Computed values

crystal & symmetry & system & theory & remark & log10 of the sulfur solubility (atoms per host atom) at 100 °C & log10 of the sulfur solubility (atoms per host atom) at 400 °C & log10 of the sulfur solubility (atoms per host atom) at 800 °C \\
\hline
Ti$_{5}$Si$_{3}$ & P6$_{3}$/mcm & S$_\text{i}$ defect, at 1 bar S$_{2}$, assuming no compound formation & r2SCAN+rVV10 on rescaled r2SCAN geometries & not checked against measurements; beyond the dilute limit, so only a formal value & 47.2 & 23.5 & 12.6 \\